2H-AlN, Hf at the Al position paired with Li at the Al position (HfAl–LiAl), charge 0, spin 1/2, about C1 symmetry; HSE06 hybrid DFT; combined contribution of all aluminum atoms to the net spin magnetisation: 0.00 electrons; combined contribution of all hafnium atoms to the net spin magnetisation: 0.00 electrons; combined contribution of all lithium atoms to the net spin magnetisation: 0.03 electrons; combined contribution of all nitrogen atoms to the net spin magnetisation: 0.96 electrons
sapphire (Al2O3), Ga at the Al position paired with N at the O position (GaAl–NO), charge +2, spin 1/2, about C1 symmetry; PBEsol on HSE06 geometries; combined contribution of all aluminum atoms to the net spin magnetisation: 0.03 electrons; combined contribution of all gallium atoms to the net spin magnetisation: 0.01 electrons; combined contribution of all nitrogen atoms to the net spin magnetisation: 0.63 electrons; combined contribution of all oxygen atoms to the net spin magnetisation: 0.34 electrons